Formula, Functional, Remark, Thermodynamic threshold energy at 0 K [eV]
gas-phase dissociative electron attachment e⁻ + SbH2(NEtMe) → SbH2 + NEtMe⁻, PBE0-D3(BJ)//ωB97X-D3(BJ), not checked against measurements, 1.41
gas-phase dissociative electron attachment e⁻ + In(NEtMe)3 → In(NEtMe)2 + NEtMe⁻, ωB97M-V//ωB97X-D3(BJ), not checked against measurements, 1.81
gas-phase dissociative electron attachment e⁻ + CoCp(CO)(N2) → Co(CO)(N2) + Cp⁻, PBE0-D3(BJ)//ωB97X-D3(BJ), not checked against measurements; a ground state's spin is unsure, 1.21
VO(NH₂)⁺ + NH₂⁻ channel in the electron-impact ion-pair dissociation of gas-phase VO(NH₂)₂, ωB97M-V//ωB97X-D3(BJ), not checked against measurements, 10.80